According to transition-state theory on rev-vdW-DF2//r²SCAN+rVV10 (no better than guessing on published processes), the initial uptake of MoCl5 after the inhibitor 3-hexyne (100 Pa; a layer with a one-molecule gap in each cell wherever it stays) on bare Mo(110) versus amorphous TiO2 with 4.1 OH per nm² (precursor at 10 Pa) (remark: this method missed its lab check on sticking probabilities; first steps on ideal surfaces, not a film's selectivity; one patch of a glass that a learned potential made; the limits are for a further step that takes 1 s or no time; this approach missed its lab check on selectivity; uptake on Mo(110) may be too high; uptake on TiO2 is rough) has a lower limit of log10 of the uptake rate on Mo(110) over that on TiO2 (400 °C) of 0.0, a lower limit of log10 of the uptake rate on Mo(110) over that on TiO2 (550 °C) of 0.1, a upper limit of log10 of the uptake rate on Mo(110) over that on TiO2 (400 °C) of 1.2 and a upper limit of log10 of the uptake rate on Mo(110) over that on TiO2 (550 °C) of 1.9.